First-principles data

r2SCAN+U gives InFeCoO4 (No. 160) a net moment of 0.0 μB/atom.

r2SCAN+rVV10 predicts that Au2MoO6C (No. 2) has a net moment of 0.0 μB/atom.

DFT-r2SCAN gives TiCrSi2 (Pmn21) a net moment of 0.5 μB/atom.

DFT-r2SCAN gives Cu2BaS2 (No. 139) a net moment of 0.0 μB/atom.